Calculated properties

Crystal, Space group, Theory, Remark, Energy of mixing from BaInP and BaInAs in the Pnma structure [meV/atom]
Ba2In2AsP, Pmn21, HSE, doubtful: it includes the strain energy of another functional's geometry, 1.947